CsAuF$_{3}$ (C2/m) was studied in hybrid DFT (HSE06), where its computed least direct gap equals 2.09 eV, its computed band gap with spin-orbit coupling equals 2.00 eV and its computed least direct gap with spin-orbit coupling equals 2.00 eV.
Within r2SCAN+U shifted to the HSE06 gap, YBi$_{2}$NiO$_{6}$ (R3) is found to have a refractive index at long wavelengths of 2.54, an electronic permittivity of 6.44, a refractive index at 589 nm of 2.63, a birefringence at long wavelengths of 0.055, a birefringence at 589 nm of 0.008 and an onset of direct absorption at 1 per μm of 1.24 eV.
Li$_{2}$BiInSe$_{4}$ (P2/m) was studied in hybrid DFT (HSE06), where its computed least direct gap equals 1.84 eV, its computed band gap with spin-orbit coupling equals 1.08 eV and its computed least direct gap with spin-orbit coupling equals 1.74 eV.
Co2Al (Cmmm) was studied in DFT (r2SCAN), where its mean Bader charge (Co) equals -0.97 e and its mean Bader charge (Al) equals 1.94 e.
Within r2SCAN+rVV10, AlAsS$_{3}$ (C2/m) is found to have an electron mass (along b) of 0.16 m_e, an electron mass (along [101]) of 2.5 m_e and an electron mass (at 7° from [10−1]) of 4.1 m_e.
Within DFT (r2SCAN), MgCuZn (P-4m2) is found to have a nearest neighbours (Cu–Cu) of 2.48 Å, a nearest neighbours (Cu–Zn) of 2.49 Å, a nearest neighbours (Mg–Cu) of 2.82 Å and a nearest neighbours (Mg–Zn) of 2.90 Å.
Within r2SCAN+rVV10, CaSnSiS$_{4}$ (P2$_{1}$/m) is found to have a hydrostatic bulk modulus of 25.2 GPa.
La$_{2}$MgZnS$_{5}$ (Cmc2$_{1}$) was studied in hybrid DFT (HSE06), where its computed band gap equals 2.02 eV.